formula, space group, theory, remark, hole mass (harmonic mean over directions) [m_e]
ordered Rb0.2Na0.8I, "C2/m, monoclinic", r2SCAN meta-GGA, -, 0.940
Tl2TiCl2Br4, "C2/m, monoclinic", vdW-DF2, doubtful, 1.563